formula	space group	functional	bulk modulus [GPa]
LiGeBiSe<sub>3</sub>	No. 156	DFT (PBEsol)	45